* monoclinic Li3V2P3O12: r2SCAN+U valence band edge splitting ΔE_v between spin channels 1.83 eV, energy of the other spin channel's band edge above the conduction band minimum 1.28 eV
* Fe2GaO5B [Pbam]: r2SCAN+U valence band edge splitting ΔE_v between spin channels 0.28 eV, energy of the other spin channel's band edge above the conduction band minimum 0.13 eV
* GdCeO2S [P3m1]: DFT-r2SCAN valence band edge splitting ΔE_v between spin channels 2.55 eV, energy of the other spin channel's band edge above the conduction band minimum 0.21 eV
* MnPuF6·3H2O [Cc]: r2SCAN+U valence band edge splitting ΔE_v between spin channels 2.55 eV, energy of the other spin channel's band edge above the conduction band minimum 1.08 eV